We ran GGA-PBEsol on a nanosheet of CdMnCl4 and found that its max. atomic spin moment m_s is 4.430 Bohr magnetons.
We ran r²SCAN on a (110)-oriented surface of NiCuO4 [Imma] (7.9 Å slab) and found that its max. atomic spin moment m_s is 0.469 Bohr magnetons.
When a (11-20)-oriented surface of Cd2Mn3Te5 [R3m] (9.0 Å slab) is calculated with GGA-PBEsol (remark: not the ground state), the max. atomic spin moment m_s is 4.293 Bohr magnetons.
We ran GGA-PBE on Zn substituting for Ga in In2GaAlO6 [R3] (1 in 4) and found that its max. atomic spin moment m_s is 0.079 Bohr magnetons.
We ran GGA-PBE on the (001) surface of VF2 [P42/mnm] (4.9 Å film) and found that its max. atomic spin moment m_s is 2.634 Bohr magnetons.
We ran DFT-LDA on VNiSi [F-43m] and found that its max. atomic spin moment m_s is 0.849 Bohr magnetons.
We ran r²SCAN on indium replacing silicon (InSi) (site 2 of 2) in LaSi2NbO8 [I-4m2] (sublattice concentration 1/8) and found that its max. atomic spin moment m_s is 0.064 Bohr magnetons.
We ran PBE+U on Na2MnCl4 [Pbam] and found that its max. atomic spin moment m_s is 4.636 Bohr magnetons.
When C substituting for As in a sheet of BAs (1 in 16) is calculated with GGA-PBEsol, the max. atomic spin moment m_s is 0.015 Bohr magnetons.
When a neutral In vacancy in Cu2InAlO4 [P-3m1] (32-atom cell) is calculated with GGA-PBEsol, the max. atomic spin moment m_s is 0.216 Bohr magnetons.
When P substituting for Te (site 2 of 4) in a sheet of BiSbSeTe2 (1 in 8) is calculated with PBE+D3(BJ), the max. atomic spin moment m_s is 0.178 Bohr magnetons.
When the (010) surface of Hf2VCN2 [Imm2] (6.6 Å film) is calculated with GGA-PBEsol (remark: doubtful), the max. atomic spin moment m_s is 0.980 Bohr magnetons.
When a neutral cadmium-on-tin antisite defect (CdSn) in CdSnF6 [R-3] (biaxially strained by +1.2% in the (0001) plane, cell of 32 atoms) is calculated with GGA-PBEsol, the max. atomic spin moment m_s is 0.285 Bohr magnetons.
When CoAg3 [Pm-3m] is calculated with DFT-LDA, the max. atomic spin moment m_s is 1.510 Bohr magnetons.
We ran r2SCAN+rVV10 on H2CrO2 [Cmc21] (remark: not the ground state) and found that its max. atomic spin moment m_s is 3.030 Bohr magnetons.
When TiAlGa2O6 [R3] is calculated with vdW-DF2, the max. atomic spin moment m_s is 0.832 Bohr magnetons.
We ran r2SCAN+rVV10 on BiFe2AlO6 [R3] and found that its max. atomic spin moment m_s is 3.760 Bohr magnetons.
When Cr2TaNbO8 [Imm2] is calculated with HSE03, the max. atomic spin moment m_s is 2.876 Bohr magnetons.
We ran GGA-PBE on MnS [R-3m] and found that its max. atomic spin moment m_s is 3.959 Bohr magnetons. Experiment gives MnS (α, Fm-3m) an ordered moment of 5 μB (for Mn, low temperature, neutron diffraction).
When a neutral germanium vacancy (VGe) (site 1 of 5) in Ge5SnN8 [Pm] (simulation box of 28 atoms) is calculated with GGA-PBE (remark: doubtful), the max. atomic spin moment m_s is 0.723 Bohr magnetons.
We ran TASK on Co3Cl5Br [Cm] and found that its max. atomic spin moment m_s is 2.633 Bohr magnetons.
When Mn3Ge [P63/mmc] is calculated with GGA-PBE, the max. atomic spin moment m_s is 1.621 Bohr magnetons. In the lab, it shows an ordered moment of 2.4 μB (D0_19, for Mn, 77 K, composition Mn3.4Ge).
When a neutral Cl vacancy in CsKTeCl6 [F-43m] (36-atom cell) is calculated with GGA-PBE, the max. atomic spin moment m_s is 0.301 Bohr magnetons.
We ran SCAN on iodine replacing selenium (ISe) (site 1 of 3) in a sheet of As2Se3 (x_I = 16.7%) and found that its max. atomic spin moment m_s is 0.335 Bohr magnetons.
When a sheet of V2Cl2FBr3 is calculated with WC, the max. atomic spin moment m_s is 1.960 Bohr magnetons.
We ran GGA-PBEsol on the (110) surface of VPtSi [F-43m] (4.1 Å film) and found that its max. atomic spin moment m_s is 0.990 Bohr magnetons.
We ran r²SCAN on a neutral In vacancy (site 2 of 2) in In2AlN3 [P3m1] (24-atom cell) (remark: doubtful) and found that its max. atomic spin moment m_s is 0.576 Bohr magnetons.
When La2FeAlO6 [R-3] is calculated with PBEsol+U, the max. atomic spin moment m_s is 3.865 Bohr magnetons.
When CrF3 [R-3c] is calculated with HSE, the max. atomic spin moment m_s is 2.434 Bohr magnetons. When it is measured, the ordered moment is 3 μB (for Cr, 4.2 K).
We ran GGA-PBEsol on HfTiNbVO8 [Pm] and found that its max. atomic spin moment m_s is 1.561 Bohr magnetons and its ΔE_mix vs. P2/m HfTi2VO8 and P2/m HfNb2VO8 is -13.06 meV/atom.
When Ga3FeO6 [R3] is calculated with GGA-PBEsol, the max. atomic spin moment m_s is 3.980 Bohr magnetons.
When a nanosheet of CdCl2-type NiCl2 [R-3m] (1L) is calculated with DFT-LDA, the max. atomic spin moment m_s is 1.413 Bohr magnetons.